Ta15W in No. 221, tantalum-site zirconium (ZrTa) (site 1 of 4), 1 out of 30
functional: r²SCAN
lattice constant a: 6.608 Å
mean distance from the doped site to its 8 nearest neighbours: 2.944 Å
change in volume per atom: 0.707 %

Ti4MoC5 in No. 166
functional: r²SCAN
lattice constant a: 3.055 Å
lattice constant c: 37.67 Å

NaHf2N3 in P-3m1, Ag substituting for Na, 1 in 4
functional: r²SCAN
lattice constant a: 3.245 Å
lattice constant c: 8.305 Å
mean distance from the doped site to its 6 nearest neighbours: 2.595 Å
change in volume per atom: 0.288 %

BaIrGa6 in No. 123
functional: r²SCAN
lattice constant a: 4.406 Å
lattice constant c: 8.255 Å

Y3Zr2N4 in No. 164, zirconium-site niobium (NbZr), 1 out of 8
functional: r²SCAN
lattice constant a: 3.352 Å
lattice constant c: 14.00 Å
mean distance from the doped site to its 6 nearest neighbours: 2.298 Å
change in volume per atom: -0.698 %

C54 titanium disilicide in No. 70, silicon-site cadmium (CdSi), 25% Cd-doped
functional: r²SCAN
lattice constant a: 4.982 Å
lattice constant b: 8.478 Å
lattice constant c: 8.898 Å
mean distance from the doped site to its 10 nearest neighbours: 2.776 Å
change in volume per atom: 12.14 %

Ti2W5 in No. 166, tungsten-site tantalum (TaW) (next to 6 Ti and 8 W), 5% Ta-doped
functional: r²SCAN
lattice constant a: 4.493 Å
lattice constant c: 19.14 Å
mean distance from the doped site to its 14 nearest neighbours: 2.941 Å
change in volume per atom: 0.600 %

ScCuGa2 in No. 123, scandium-site hafnium (HfSc), 1 out of 8
functional: r²SCAN
lattice constant a: 3.993 Å
lattice constant c: 3.972 Å
mean distance from the doped site to its 12 nearest neighbours: 2.818 Å
change in volume per atom: -0.263 %

Zr2Ti4MoN7 in No. 12
functional: GGA-PBEsol
lattice constant a: 9.682 Å
lattice constant b: 4.341 Å
lattice constant c: 6.832 Å
density: 6.643 g/cm³
mean distance to the nearest neighbour: 2.093 Å
β of the conventional cell: 98.62 °

Ti6Al2O in No. 225
functional: r²SCAN
lattice constant a: 8.142 Å

ThBi in No. 74, bismuth-site germanium (GeBi) (next to 4 Bi and 8 Th), 1 out of 16
functional: r²SCAN
lattice constant a: 6.940 Å
lattice constant b: 10.60 Å
lattice constant c: 6.629 Å
mean distance from the doped site to its 12 nearest neighbours: 3.426 Å
change in volume per atom: -1.078 %

CaSn2 in No. 166, tin-site indium (InSn) (6-fold site), 1 out of 16
functional: r²SCAN
lattice constant a: 4.500 Å
lattice constant c: 31.56 Å
mean distance from the doped site to its 6 nearest neighbours: 3.020 Å
change in volume per atom: -0.274 %

HfTaNi6 in No. 187, nickel-site platinum (PtNi) (site 1 of 2), 1 out of 18
functional: r²SCAN
lattice constant a: 5.185 Å
lattice constant c: 4.284 Å
mean distance from the doped site to its 12 nearest neighbours: 2.640 Å
change in volume per atom: 1.873 %

PdNiGe in No. 129
functional: r²SCAN
lattice constant a: 3.611 Å
lattice constant c: 6.210 Å
observed: a = 3.595, c = 6.272 Å (PbFCl type, X-ray diffraction)

L10 AuCu in P4/mmm, Zn substituting for Cu, 1 in 16
functional: r²SCAN
lattice constant a: 2.898 Å
lattice constant c: 3.472 Å
mean distance from the doped site to its 12 nearest neighbours: 2.768 Å
change in volume per atom: 0.401 %

Ag2Zn2Sn in P4/mbm
functional: GGA-PBEsol
lattice constant a: 7.894 Å
lattice constant c: 2.841 Å
density: 8.726 g/cm³
mean distance to the nearest neighbour: 2.688 Å
shortest distance between two atoms: 2.602 Å